DFT results

r2SCAN meta-GGA gives the (110) surface of RhPt4Al5 (space group P4/m) (14.3 Å film) a work function φ of 4.5 eV.